{"compound": "Pb2SnO3", "space_group": "No. 11", "system": "two-dimensional crystal, number of layers: 1", "method": "HSE06@PBE", "theoretical smallest direct gap [eV]": 3.222}
{"compound": "GeSiN2O(100) surface", "space_group": "No. 4", "system": "t_film = 9.6 Å", "method": "WC", "electron affinity [eV]": 3.72}
{"compound": "TeMoO6", "space_group": "No. 103", "method": "SevenNet-l3i5 (machine-learned potential)", "highest zone-centre vibration of the computed cell [cm⁻¹]": 1015}
{"compound": "TaRu2Al", "space_group": "No. 123", "system": "Mo at the Ta position, 1 of 8 replaced", "method": "PBE", "density of states within about 0.4 eV of the Fermi level [states/eV per atom]": 0.338, "spin polarisation near the Fermi level [%]": 6.72, "net spin moment of the cell [μB]": 0.957, "largest spin moment on one atom [μB]": 0.436}